First-principles data

| Compound | Symmetry | Case | Method | Remark | Result |
|---|---|---|---|---|---|
| β-Si3N4 | - | Ca_{i} diffusion, charge state +2 | DFT-r2SCAN | this method missed its lab check | migration barrier along [0 0 1] 0.16 eV |
| NbC(0001) | P63/mmc | outermost layer half a plane of Nb, subsurface C, Nb, C, Nb and C | DFT-r2SCAN | - | scalar surface stress ½ Tr f (positive if tensile) 0.1 N/m |